Relaxed structures from a DFT study of CH3 adsorbed on Si-terminated tetragonal MoSi2(112) precovered with 3.6 (Cp) per nm²

They can include metastable forms and reference structures, such as a clean host or a free molecule. Learned potentials proposed many of the starting structures, and made any amorphous part.

A slab (C31H33Mo32Si80), relaxed in rev-vdW-DF2 with the first 64 atoms held:
176
Lattice="12.8556 0 0 -0.0108 12.8556 0 0 0 25" pbc="T T F"
Si 0.033 0.033 6
Si 6.461 0.033 6
Si 3.244 3.247 6
Si 9.672 3.247 6
Si 0.028 6.461 6
Si 6.456 6.461 6
Si 3.239 9.675 6
Si 9.667 9.675 6
Si 4.03 0.817 6.673
Si 10.458 0.817 6.673
Si 0.814 4.031 6.673
Si 7.242 4.031 6.673
Si 4.025 7.245 6.673
Si 10.453 7.245 6.673
Si 0.808 10.459 6.673
Si 7.236 10.459 6.673
Mo 1.63 1.631 7.321
Mo 8.058 1.631 7.321
Mo 4.841 4.845 7.321
Mo 11.269 4.845 7.321
Mo 1.624 8.059 7.321
Mo 8.052 8.059 7.321
Mo 4.836 11.273 7.321
Mo 11.263 11.273 7.321
Si 5.657 2.445 7.968
Si 12.085 2.445 7.968
Si 2.44 5.659 7.968
Si 8.868 5.659 7.968
Si 5.652 8.873 7.968
Si 12.079 8.873 7.968
Si 2.435 12.087 7.968
Si 8.863 12.087 7.968
Si 0.015 0.015 8.641
Si 6.443 0.015 8.641
Si 3.226 3.229 8.641
Si 9.654 3.229 8.641
Si 0.01 6.443 8.641
Si 6.438 6.443 8.641
Si 3.221 9.657 8.641
Si 9.649 9.657 8.641
Mo 4.042 0.829 9.289
Mo 10.47 0.829 9.289
Mo 0.826 4.043 9.289
Mo 7.253 4.043 9.289
Mo 4.037 7.257 9.289
Mo 10.465 7.257 9.289
Mo 0.82 10.471 9.289
Mo 7.248 10.471 9.289
Si 1.642 1.643 9.937
Si 8.069 1.643 9.937
Si 4.853 4.857 9.937
Si 11.281 4.857 9.937
Si 1.636 8.071 9.937
Si 8.064 8.071 9.937
Si 4.847 11.285 9.937
Si 11.275 11.285 9.937
Si 5.639 2.427 10.609
Si 12.066 2.427 10.609
Si 2.422 5.641 10.609
Si 8.85 5.641 10.609
Si 5.633 8.855 10.609
Si 12.061 8.855 10.609
Si 2.417 12.069 10.609
Si 8.845 12.069 10.609
Mo 0.016 0.015 11.245
Mo 3.222 3.228 11.239
Mo 9.653 3.23 11.248
Mo 6.449 0.009 11.256
Mo 0.01 6.437 11.251
Mo 6.438 6.442 11.254
Mo 3.219 9.658 11.266
Mo 9.648 9.661 11.26
Si 10.452 0.808 11.841
Si 4.022 0.81 11.874
Si 0.806 4.025 11.861
Si 7.238 4.03 11.861
Si 4.02 7.241 11.871
Si 10.447 7.239 11.871
Si 0.809 10.455 11.869
Si 7.233 10.454 11.866
Si 8.047 1.641 12.742
Si 4.848 4.854 12.747
Si 11.277 11.265 12.748
Si 1.638 1.643 12.762
Si 11.272 4.847 12.769
Si 1.629 8.059 12.76
Si 8.058 8.063 12.772
Si 4.838 11.272 12.773
Mo 5.624 2.42 13.111
Mo 12.041 2.405 13.139
Mo 2.415 5.625 13.131
Mo 8.841 5.633 13.137
Mo 5.627 8.843 13.134
Mo 12.06 8.838 13.131
Mo 2.409 12.065 13.148
Mo 8.828 12.053 13.171
Si 0.057 0.026 13.844
Si 3.278 3.253 13.812
Si 9.645 3.273 13.847
Si 0.061 6.445 13.837
Si 6.472 6.463 13.845
Si 6.449 0.038 13.852
Si 9.691 9.645 13.855
Si 3.245 9.675 13.874
Si 10.414 0.797 14.29
Si 4.001 0.789 14.5
Si 0.858 3.883 14.46
Si 7.187 3.987 14.455
Si 10.533 7.107 14.48
Si 4.025 7.174 14.467
Si 0.75 10.435 14.46
Si 7.234 10.375 14.47
H 1.107 2.273 16.138
H 7.459 1.53 16.27
C 0.89 3.342 16.342
H 11.188 10.896 16.271
C 3.994 1.073 16.381
C 7.07 3.78 16.409
C 10.591 6.849 16.415
C 3.996 6.933 16.409
C 7.179 10.376 16.42
C 0.578 10.572 16.412
H 3.95 5.83 16.454
H 10.256 5.797 16.454
H 3.092 1.641 16.644
H 5.977 3.791 16.563
H 1.777 7.397 16.62
H 7.013 9.307 16.628
H 5.021 11.066 16.589
C 12.149 11.282 16.603
H 4.876 1.658 16.674
C 7.761 2.492 16.68
H 11.499 3.142 16.675
H 0.598 9.514 16.715
H 12.798 6.478 16.797
H 3.976 0.134 16.946
C 2.791 7.614 16.948
H 8.63 7.893 16.935
C 6.06 11.247 16.859
H 2.952 4.031 17.029
H 6.159 7.247 17.028
H 9.374 10.564 16.958
C 1.585 11.472 17.004
C 12.452 3.503 17.059
C 11.912 7.056 17.051
C 9.692 7.78 17.144
C 8.374 10.971 17.056
H 2.645 11.237 17.056
C 1.884 3.987 17.234
C 7.84 4.776 17.181
H 7.597 5.831 17.241
C 5.119 7.534 17.162
C 12.398 12.491 17.196
H 11.669 0.401 17.432
C 0.962 12.606 17.449
C 8.848 2.741 17.47
C 6.565 12.242 17.648
H 9.575 2.002 17.806
C 8.892 4.152 17.788
C 7.999 12.07 17.767
H 1.451 0.607 17.923
C 3.186 8.528 17.88
C 11.796 7.996 18.029
C 4.63 8.475 18.017
H 6.01 0.186 18.121
C 10.419 8.453 18.081
C 12.68 4.172 18.223
C 1.241 4.481 18.328
H 8.659 12.722 18.338
H 9.646 4.636 18.407
H 2.534 9.198 18.439
H 12.594 8.348 18.684
H 5.216 9.104 18.685
H 10.039 9.211 18.765
H 11.931 4.462 18.958
H 1.703 5.031 19.148

A slab (C31H33Mo32Si80), relaxed in rev-vdW-DF2 with the first 64 atoms held:
176
Lattice="12.8556 0 0 -0.0108 12.8556 0 0 0 25" pbc="T T F"
Si 0.033 0.033 6
Si 6.461 0.033 6
Si 3.244 3.247 6
Si 9.672 3.247 6
Si 0.028 6.461 6
Si 6.456 6.461 6
Si 3.239 9.675 6
Si 9.667 9.675 6
Si 4.03 0.817 6.673
Si 10.458 0.817 6.673
Si 0.814 4.031 6.673
Si 7.242 4.031 6.673
Si 4.025 7.245 6.673
Si 10.453 7.245 6.673
Si 0.808 10.459 6.673
Si 7.236 10.459 6.673
Mo 1.63 1.631 7.321
Mo 8.058 1.631 7.321
Mo 4.841 4.845 7.321
Mo 11.269 4.845 7.321
Mo 1.624 8.059 7.321
Mo 8.052 8.059 7.321
Mo 4.836 11.273 7.321
Mo 11.263 11.273 7.321
Si 5.657 2.445 7.968
Si 12.085 2.445 7.968
Si 2.44 5.659 7.968
Si 8.868 5.659 7.968
Si 5.652 8.873 7.968
Si 12.079 8.873 7.968
Si 2.435 12.087 7.968
Si 8.863 12.087 7.968
Si 0.015 0.015 8.641
Si 6.443 0.015 8.641
Si 3.226 3.229 8.641
Si 9.654 3.229 8.641
Si 0.01 6.443 8.641
Si 6.438 6.443 8.641
Si 3.221 9.657 8.641
Si 9.649 9.657 8.641
Mo 4.042 0.829 9.289
Mo 10.47 0.829 9.289
Mo 0.826 4.043 9.289
Mo 7.253 4.043 9.289
Mo 4.037 7.257 9.289
Mo 10.465 7.257 9.289
Mo 0.82 10.471 9.289
Mo 7.248 10.471 9.289
Si 1.642 1.643 9.937
Si 8.069 1.643 9.937
Si 4.853 4.857 9.937
Si 11.281 4.857 9.937
Si 1.636 8.071 9.937
Si 8.064 8.071 9.937
Si 4.847 11.285 9.937
Si 11.275 11.285 9.937
Si 5.639 2.427 10.609
Si 12.066 2.427 10.609
Si 2.422 5.641 10.609
Si 8.85 5.641 10.609
Si 5.633 8.855 10.609
Si 12.061 8.855 10.609
Si 2.417 12.069 10.609
Si 8.845 12.069 10.609
Mo 0.015 0.017 11.241
Mo 3.226 3.224 11.238
Mo 3.218 9.66 11.236
Mo 6.44 0.015 11.258
Mo 9.654 3.228 11.267
Mo 0.003 6.448 11.254
Mo 6.437 6.444 11.258
Mo 9.652 9.655 11.262
Si 0.801 10.452 11.841
Si 4.028 0.808 11.861
Si 10.454 0.816 11.87
Si 0.805 4.026 11.871
Si 7.235 4.031 11.873
Si 4.027 7.232 11.864
Si 10.451 7.239 11.868
Si 7.222 10.459 11.87
Si 1.633 8.051 12.735
Si 11.255 11.29 12.748
Si 1.642 1.644 12.753
Si 8.052 1.635 12.76
Si 4.851 4.857 12.77
Si 11.27 4.851 12.777
Si 8.045 8.057 12.757
Si 4.847 11.284 12.771
Mo 5.625 2.419 13.128
Mo 12.064 2.419 13.144
Mo 2.409 5.626 13.108
Mo 8.842 5.638 13.143
Mo 5.615 8.845 13.128
Mo 2.393 12.051 13.14
Mo 8.831 12.065 13.14
Mo 12.045 8.839 13.172
Si 0.019 0.07 13.838
Si 3.254 3.282 13.808
Si 3.249 9.695 13.809
Si 9.641 9.684 13.848
Si 6.454 0.052 13.861
Si 9.67 3.257 13.873
Si 0.035 6.452 13.863
Si 6.438 6.491 13.864
Si 0.73 10.477 14.291
Si 10.427 0.782 14.468
Si 3.899 0.873 14.456
Si 0.799 3.985 14.492
Si 7.166 4.039 14.464
Si 10.382 7.231 14.477
Si 3.795 7.351 14.466
Si 7.176 10.427 14.468
H 2.248 7.01 16.244
H 10.949 11.218 16.246
H 2.349 0.916 16.261
C 10.618 0.599 16.417
C 3.449 0.847 16.364
C 1.118 3.912 16.366
C 7.005 3.981 16.41
C 10.51 7.241 16.445
C 3.305 7.306 16.372
C 6.915 10.425 16.395
H 5.824 10.603 16.417
H 5.907 3.98 16.507
H 7.338 1.745 16.625
H 1.56 2.93 16.578
H 11.291 5.12 16.604
H 3.615 11.447 16.605
C 11.329 12.174 16.594
H 1.836 4.689 16.661
H 9.465 7.068 16.736
H 6.888 8.17 16.671
H 9.571 0.611 16.753
H 4.259 5.278 16.776
C 11.48 6.177 16.78
C 7.643 2.745 16.928
C 11.148 8.481 16.917
H 2.943 9.479 16.929
H 10.674 9.455 16.869
C 11.512 1.607 17.019
H 0.208 4.003 16.97
H 7.447 6.128 17
C 7.308 9.122 16.989
C 3.898 12.429 16.977
H 7.622 12.497 16.993
H 11.273 2.666 17.079
H 3.916 2.966 17.055
C 7.692 5.077 17.13
C 4.161 6.319 17.077
C 3.48 8.556 17.143
C 4.069 1.898 17.201
C 7.699 11.424 17.155
C 12.53 12.423 17.201
C 12.591 6.759 17.337
C 12.386 8.188 17.415
H 0.442 11.685 17.439
C 12.643 0.986 17.472
H 0.624 6.242 17.691
C 8.602 3.095 17.832
H 0.254 8.9 17.812
H 0.632 1.464 17.966
C 8.638 4.541 17.952
C 8.223 9.348 17.973
C 4.726 12.719 18.02
C 4.8 6.948 18.105
C 8.473 10.778 18.07
C 4.837 1.305 18.159
C 4.37 8.334 18.151
H 9.241 2.411 18.39
H 9.322 5.096 18.594
H 8.706 8.593 18.592
H 5.251 11.997 18.645
H 5.524 6.494 18.781
H 9.177 11.242 18.761
H 5.444 1.821 18.902
H 4.719 9.069 18.877

A slab (C31H33Mo32Si80), relaxed in rev-vdW-DF2 with the first 64 atoms held:
176
Lattice="12.8556 0 0 -0.0108 12.8556 0 0 0 25" pbc="T T F"
Si 0.033 0.033 6
Si 6.461 0.033 6
Si 3.244 3.247 6
Si 9.672 3.247 6
Si 0.028 6.461 6
Si 6.456 6.461 6
Si 3.239 9.675 6
Si 9.667 9.675 6
Si 4.03 0.817 6.673
Si 10.458 0.817 6.673
Si 0.814 4.031 6.673
Si 7.242 4.031 6.673
Si 4.025 7.245 6.673
Si 10.453 7.245 6.673
Si 0.808 10.459 6.673
Si 7.236 10.459 6.673
Mo 1.63 1.631 7.321
Mo 8.058 1.631 7.321
Mo 4.841 4.845 7.321
Mo 11.269 4.845 7.321
Mo 1.624 8.059 7.321
Mo 8.052 8.059 7.321
Mo 4.836 11.273 7.321
Mo 11.263 11.273 7.321
Si 5.657 2.445 7.968
Si 12.085 2.445 7.968
Si 2.44 5.659 7.968
Si 8.868 5.659 7.968
Si 5.652 8.873 7.968
Si 12.079 8.873 7.968
Si 2.435 12.087 7.968
Si 8.863 12.087 7.968
Si 0.015 0.015 8.641
Si 6.443 0.015 8.641
Si 3.226 3.229 8.641
Si 9.654 3.229 8.641
Si 0.01 6.443 8.641
Si 6.438 6.443 8.641
Si 3.221 9.657 8.641
Si 9.649 9.657 8.641
Mo 4.042 0.829 9.289
Mo 10.47 0.829 9.289
Mo 0.826 4.043 9.289
Mo 7.253 4.043 9.289
Mo 4.037 7.257 9.289
Mo 10.465 7.257 9.289
Mo 0.82 10.471 9.289
Mo 7.248 10.471 9.289
Si 1.642 1.643 9.937
Si 8.069 1.643 9.937
Si 4.853 4.857 9.937
Si 11.281 4.857 9.937
Si 1.636 8.071 9.937
Si 8.064 8.071 9.937
Si 4.847 11.285 9.937
Si 11.275 11.285 9.937
Si 5.639 2.427 10.609
Si 12.066 2.427 10.609
Si 2.422 5.641 10.609
Si 8.85 5.641 10.609
Si 5.633 8.855 10.609
Si 12.061 8.855 10.609
Si 2.417 12.069 10.609
Si 8.845 12.069 10.609
Mo 3.229 3.228 11.243
Mo 0.011 6.442 11.241
Mo 3.221 9.651 11.246
Mo 0.012 0.019 11.254
Mo 6.443 0.014 11.256
Mo 9.658 3.226 11.253
Mo 6.432 6.442 11.259
Mo 9.649 9.652 11.268
Si 0.809 4.024 11.839
Si 4.028 0.811 11.86
Si 10.455 0.815 11.876
Si 7.238 4.022 11.867
Si 4.016 7.243 11.866
Si 10.443 7.247 11.873
Si 0.798 10.449 11.864
Si 7.234 10.455 11.875
Si 1.65 1.623 12.745
Si 11.268 4.855 12.732
Si 8.066 1.633 12.779
Si 4.847 4.842 12.753
Si 1.64 8.068 12.765
Si 8.054 8.054 12.765
Si 4.844 11.278 12.757
Si 11.268 11.273 12.783
Mo 5.631 2.416 13.129
Mo 2.405 5.613 13.14
Mo 8.835 5.628 13.13
Mo 5.623 8.846 13.14
Mo 12.057 8.84 13.137
Mo 2.409 12.053 13.116
Mo 8.841 12.065 13.142
Mo 12.054 2.416 13.158
Si 0.055 0.014 13.845
Si 6.477 0.036 13.847
Si 3.286 3.215 13.845
Si 9.666 3.249 13.839
Si 0.053 6.469 13.829
Si 3.271 9.682 13.831
Si 6.462 6.463 13.85
Si 9.696 9.655 13.879
Si 0.822 3.95 14.291
Si 4.032 0.734 14.447
Si 10.476 0.729 14.502
Si 7.19 4.009 14.474
Si 10.548 7.021 14.48
Si 4.015 7.155 14.464
Si 0.871 10.348 14.464
Si 7.26 10.38 14.466
H 10.743 4.452 16.229
H 1.608 1.444 16.267
H 2.549 7.662 16.253
C 3.725 0.593 16.37
C 10.596 0.953 16.381
H 5.82 3.901 16.435
C 6.919 4.017 16.407
C 10.605 6.724 16.431
C 3.555 7.21 16.365
H 0.582 9.063 16.446
C 0.783 10.148 16.405
C 7.129 10.49 16.418
H 3.447 12.381 16.447
H 6.049 10.693 16.536
H 11.5 10.932 16.492
H 11.573 1.388 16.637
H 2.918 5.031 16.583
C 11.2 5.373 16.588
C 2.605 1.512 16.703
H 9.81 1.654 16.691
H 7.529 1.85 16.715
H 9.542 6.82 16.697
H 7.148 8.239 16.733
H 7.959 12.567 16.844
H 10.458 0.005 16.911
C 12.515 10.994 16.883
C 7.659 2.885 17.02
C 3.499 5.857 16.986
H 7.042 6.213 16.964
C 7.601 9.197 16.974
C 8.019 11.498 17.037
C 7.408 5.205 17.142
C 11.554 7.621 17.115
H 4.741 9.015 17.093
C 12.403 5.496 17.228
H 11.399 8.69 17.231
H 2.924 10.124 17.174
C 1.936 10.576 17.226
H 5.798 0.532 17.302
C 4.83 1.025 17.251
C 4.459 7.978 17.254
H 0.232 4.681 17.466
C 3.041 2.403 17.642
C 12.625 6.89 17.553
C 8.664 9.433 17.795
C 8.921 10.86 17.837
C 0.132 11.841 17.845
C 4.418 2.099 17.983
C 8.489 3.372 17.986
H 2.453 3.209 18.082
C 8.326 4.811 18.067
C 4.29 5.852 18.094
H 0.647 7.277 18.074
C 1.536 11.569 18.07
C 4.888 7.167 18.259
H 9.237 8.682 18.337
H 9.715 11.328 18.419
H 12.414 12.605 18.368
H 9.174 2.79 18.603
H 5.026 2.644 18.706
H 4.472 5.004 18.752
H 8.872 5.459 18.754
H 2.166 12.097 18.786
H 5.586 7.442 19.05

A slab (C31H33Mo32Si80), relaxed in rev-vdW-DF2 with the first 64 atoms held:
176
Lattice="12.8556 0 0 -0.0108 12.8556 0 0 0 25" pbc="T T F"
Si 0.033 0.033 6
Si 6.461 0.033 6
Si 3.244 3.247 6
Si 9.672 3.247 6
Si 0.028 6.461 6
Si 6.456 6.461 6
Si 3.239 9.675 6
Si 9.667 9.675 6
Si 4.03 0.817 6.673
Si 10.458 0.817 6.673
Si 0.814 4.031 6.673
Si 7.242 4.031 6.673
Si 4.025 7.245 6.673
Si 10.453 7.245 6.673
Si 0.808 10.459 6.673
Si 7.236 10.459 6.673
Mo 1.63 1.631 7.321
Mo 8.058 1.631 7.321
Mo 4.841 4.845 7.321
Mo 11.269 4.845 7.321
Mo 1.624 8.059 7.321
Mo 8.052 8.059 7.321
Mo 4.836 11.273 7.321
Mo 11.263 11.273 7.321
Si 5.657 2.445 7.968
Si 12.085 2.445 7.968
Si 2.44 5.659 7.968
Si 8.868 5.659 7.968
Si 5.652 8.873 7.968
Si 12.079 8.873 7.968
Si 2.435 12.087 7.968
Si 8.863 12.087 7.968
Si 0.015 0.015 8.641
Si 6.443 0.015 8.641
Si 3.226 3.229 8.641
Si 9.654 3.229 8.641
Si 0.01 6.443 8.641
Si 6.438 6.443 8.641
Si 3.221 9.657 8.641
Si 9.649 9.657 8.641
Mo 4.042 0.829 9.289
Mo 10.47 0.829 9.289
Mo 0.826 4.043 9.289
Mo 7.253 4.043 9.289
Mo 4.037 7.257 9.289
Mo 10.465 7.257 9.289
Mo 0.82 10.471 9.289
Mo 7.248 10.471 9.289
Si 1.642 1.643 9.937
Si 8.069 1.643 9.937
Si 4.853 4.857 9.937
Si 11.281 4.857 9.937
Si 1.636 8.071 9.937
Si 8.064 8.071 9.937
Si 4.847 11.285 9.937
Si 11.275 11.285 9.937
Si 5.639 2.427 10.609
Si 12.066 2.427 10.609
Si 2.422 5.641 10.609
Si 8.85 5.641 10.609
Si 5.633 8.855 10.609
Si 12.061 8.855 10.609
Si 2.417 12.069 10.609
Si 8.845 12.069 10.609
Mo 0.016 0.015 11.245
Mo 3.222 3.228 11.239
Mo 9.653 3.229 11.248
Mo 6.449 0.009 11.256
Mo 0.01 6.437 11.25
Mo 6.438 6.442 11.254
Mo 3.219 9.658 11.266
Mo 9.648 9.661 11.26
Si 10.453 0.808 11.841
Si 4.023 0.809 11.874
Si 0.806 4.025 11.861
Si 7.238 4.03 11.861
Si 4.02 7.241 11.871
Si 10.447 7.239 11.871
Si 0.809 10.454 11.869
Si 7.233 10.454 11.866
Si 8.048 1.641 12.742
Si 4.848 4.854 12.747
Si 11.277 11.265 12.748
Si 1.638 1.643 12.762
Si 11.273 4.847 12.769
Si 1.629 8.059 12.759
Si 8.058 8.063 12.772
Si 4.838 11.271 12.774
Mo 5.625 2.42 13.111
Mo 12.041 2.405 13.14
Mo 2.415 5.624 13.131
Mo 8.841 5.633 13.137
Mo 5.628 8.843 13.134
Mo 12.06 8.837 13.13
Mo 2.409 12.065 13.148
Mo 8.828 12.053 13.171
Si 0.058 0.025 13.844
Si 3.279 3.252 13.812
Si 9.647 3.272 13.847
Si 0.063 6.444 13.836
Si 6.473 6.462 13.845
Si 6.451 0.037 13.852
Si 9.693 9.643 13.855
Si 3.246 9.674 13.874
Si 10.416 0.794 14.29
Si 4.007 0.784 14.501
Si 0.861 3.878 14.461
Si 7.19 3.983 14.455
Si 10.538 7.1 14.479
Si 4.029 7.171 14.467
Si 0.753 10.432 14.46
Si 7.241 10.369 14.47
H 1.115 2.268 16.137
H 7.454 1.526 16.273
C 0.896 3.337 16.343
H 11.191 10.893 16.27
C 4.001 1.068 16.381
C 7.072 3.778 16.41
C 10.6 6.84 16.414
C 4.003 6.927 16.409
C 7.184 10.368 16.42
C 0.581 10.569 16.412
H 3.963 5.825 16.452
H 10.253 5.792 16.454
H 3.102 1.64 16.646
H 5.979 3.792 16.563
H 1.782 7.381 16.623
H 7.014 9.299 16.625
H 5.027 11.062 16.586
C 12.151 11.279 16.602
H 4.886 1.65 16.674
C 7.759 2.488 16.681
H 11.505 3.129 16.679
H 0.601 9.511 16.714
H 12.806 6.445 16.783
H 3.981 0.13 16.947
C 2.796 7.602 16.95
H 8.654 7.904 16.949
C 6.065 11.241 16.858
H 2.957 4.03 17.029
C 11.928 7.032 17.042
H 6.165 7.251 17.026
H 9.377 10.548 16.964
C 1.587 11.469 17.004
C 12.458 3.49 17.064
C 9.716 7.781 17.15
C 8.379 10.958 17.06
H 2.648 11.235 17.056
C 1.889 3.981 17.236
C 7.846 4.772 17.18
H 7.607 5.829 17.239
C 5.124 7.532 17.161
C 12.4 12.488 17.196
H 11.671 0.398 17.432
C 0.964 12.603 17.449
C 8.848 2.734 17.47
C 6.572 12.233 17.649
H 9.573 1.993 17.806
C 8.896 4.146 17.786
C 8.005 12.057 17.772
H 1.453 0.604 17.923
C 3.188 8.518 17.882
C 11.829 7.974 18.021
C 4.631 8.472 18.017
H 6.018 0.178 18.122
C 10.457 8.446 18.082
C 12.686 4.153 18.23
C 1.247 4.466 18.334
H 8.665 12.707 18.345
H 9.653 4.628 18.404
H 2.533 9.186 18.441
H 12.635 8.316 18.67
H 5.216 9.104 18.684
H 10.091 9.209 18.768
H 11.938 4.437 18.969
H 1.708 5.013 19.157

A slab (C30H30Mo32Si80), relaxed in rev-vdW-DF2 with the first 64 atoms held:
172
Lattice="12.8556 0 0 -0.0108 12.8556 0 0 0 25" pbc="T T F"
Si 0.033 0.033 6
Si 6.461 0.033 6
Si 3.244 3.247 6
Si 9.672 3.247 6
Si 0.028 6.461 6
Si 6.456 6.461 6
Si 3.239 9.675 6
Si 9.667 9.675 6
Si 4.03 0.817 6.673
Si 10.458 0.817 6.673
Si 0.814 4.031 6.673
Si 7.242 4.031 6.673
Si 4.025 7.245 6.673
Si 10.453 7.245 6.673
Si 0.808 10.459 6.673
Si 7.236 10.459 6.673
Mo 1.63 1.631 7.321
Mo 8.058 1.631 7.321
Mo 4.841 4.845 7.321
Mo 11.269 4.845 7.321
Mo 1.624 8.059 7.321
Mo 8.052 8.059 7.321
Mo 4.836 11.273 7.321
Mo 11.263 11.273 7.321
Si 5.657 2.445 7.968
Si 12.085 2.445 7.968
Si 2.44 5.659 7.968
Si 8.868 5.659 7.968
Si 5.652 8.873 7.968
Si 12.079 8.873 7.968
Si 2.435 12.087 7.968
Si 8.863 12.087 7.968
Si 0.015 0.015 8.641
Si 6.443 0.015 8.641
Si 3.226 3.229 8.641
Si 9.654 3.229 8.641
Si 0.01 6.443 8.641
Si 6.438 6.443 8.641
Si 3.221 9.657 8.641
Si 9.649 9.657 8.641
Mo 4.042 0.829 9.289
Mo 10.47 0.829 9.289
Mo 0.826 4.043 9.289
Mo 7.253 4.043 9.289
Mo 4.037 7.257 9.289
Mo 10.465 7.257 9.289
Mo 0.82 10.471 9.289
Mo 7.248 10.471 9.289
Si 1.642 1.643 9.937
Si 8.069 1.643 9.937
Si 4.853 4.857 9.937
Si 11.281 4.857 9.937
Si 1.636 8.071 9.937
Si 8.064 8.071 9.937
Si 4.847 11.285 9.937
Si 11.275 11.285 9.937
Si 5.639 2.427 10.609
Si 12.066 2.427 10.609
Si 2.422 5.641 10.609
Si 8.85 5.641 10.609
Si 5.633 8.855 10.609
Si 12.061 8.855 10.609
Si 2.417 12.069 10.609
Si 8.845 12.069 10.609
Mo 0.015 0.023 11.24
Mo 3.224 3.23 11.238
Mo 0.01 6.451 11.24
Mo 3.219 9.658 11.239
Mo 6.441 0.015 11.26
Mo 9.66 3.226 11.269
Mo 6.436 6.443 11.26
Mo 9.655 9.654 11.268
Si 0.807 4.024 11.838
Si 0.801 10.452 11.838
Si 4.034 0.805 11.862
Si 10.453 0.814 11.864
Si 7.231 4.032 11.871
Si 4.029 7.234 11.862
Si 10.448 7.242 11.865
Si 7.226 10.459 11.871
Si 1.644 1.628 12.73
Si 1.639 8.055 12.73
Si 8.051 1.631 12.764
Si 4.853 4.856 12.774
Si 11.262 4.861 12.755
Si 8.045 8.06 12.764
Si 4.847 11.284 12.776
Si 11.257 11.289 12.755
Mo 5.623 2.418 13.129
Mo 2.398 5.621 13.141
Mo 8.841 5.637 13.144
Mo 5.619 8.846 13.128
Mo 2.393 12.049 13.141
Mo 8.836 12.064 13.142
Mo 12.055 2.409 13.173
Mo 12.05 8.837 13.173
Si 0.014 0.046 13.838
Si 3.259 3.268 13.813
Si 0.01 6.475 13.838
Si 3.254 9.693 13.815
Si 6.449 0.057 13.868
Si 9.654 3.25 13.867
Si 6.445 6.484 13.868
Si 9.649 9.678 13.867
Si 0.751 4.035 14.288
Si 0.747 10.461 14.288
Si 10.418 0.76 14.479
Si 3.832 0.924 14.462
Si 7.184 4.01 14.466
Si 10.416 7.188 14.482
Si 3.842 7.342 14.459
Si 7.175 10.443 14.464
H 2.303 0.645 16.272
H 2.303 7.145 16.265
C 10.657 0.657 16.437
C 3.373 0.901 16.372
C 7.004 3.97 16.406
H 11.186 4.876 16.404
C 10.669 7.091 16.44
C 3.388 7.323 16.368
C 6.995 10.384 16.405
H 11.151 11.296 16.393
H 5.907 4.054 16.492
H 5.896 10.422 16.491
H 7.167 1.715 16.632
C 11.51 5.888 16.639
H 7.241 8.137 16.618
C 11.48 12.305 16.636
H 4.084 5.189 16.749
H 9.619 0.603 16.791
H 9.635 7.033 16.804
H 4.206 11.687 16.807
C 11.493 1.766 16.936
C 7.538 2.691 16.94
H 3.155 3.11 16.877
C 11.503 8.205 16.929
C 7.576 9.124 16.931
H 3.332 9.53 16.921
H 11.174 2.804 16.961
H 7.601 6.079 16.994
C 4.138 6.235 17.044
H 11.18 9.243 16.951
H 7.513 12.512 17.005
C 3.638 2.159 17.105
C 7.764 5.013 17.131
C 12.726 6.281 17.137
C 3.744 8.541 17.127
C 7.713 11.452 17.138
C 4.185 12.742 17.076
C 12.694 12.689 17.144
C 12.705 1.27 17.33
C 12.72 7.718 17.317
H 0.71 5.622 17.367
H 0.672 12.025 17.377
H 0.686 1.851 17.716
H 0.7 8.306 17.696
C 8.508 2.97 17.857
C 8.531 9.434 17.854
C 8.654 4.411 17.97
C 4.888 6.779 18.046
C 8.622 10.879 17.976
C 4.899 0.504 18.068
C 4.548 1.913 18.089
C 4.638 8.208 18.102
H 9.088 2.245 18.425
H 9.136 8.727 18.42
H 9.371 4.915 18.618
H 9.318 11.405 18.63
H 5.615 0.028 18.737
H 5.574 6.239 18.698
H 4.963 2.646 18.782
H 5.107 8.894 18.806
